cobalt (P6₃/mmc, no. 194), (0001) cleavage through a layer of substitutional Sn on Co sites, Sn areal density 4.78 nm⁻², i.e. 1 per 4 in-plane primitive cells, uncharged cell, interlayer spacing 1.98 Å at the cut by DFT (PBEsol) -> traction (at a rigid opening of 2.2 Å) 4.40 GPa
hafnium oxide (P2₁/c, no. 14), decohesion between adjacent (-111) planes, monoclinic baddeleyite phase, a < b < c, β = 100°, cleaved between atomic layers 0.67 Å apart, both surfaces O-terminated by r2SCAN meta-GGA -> traction (at a rigid opening of 0.15 Å) 20.3 GPa, traction (at a rigid opening of 0.3 Å) 27.6 GPa, traction (at a rigid opening of 0.4 Å) 28.6 GPa, traction (at a rigid opening of 0.45 Å) 28.4 GPa, traction (at a rigid opening of 0.6 Å) 26.1 GPa, traction (at a rigid opening of 0.8 Å) 21.5 GPa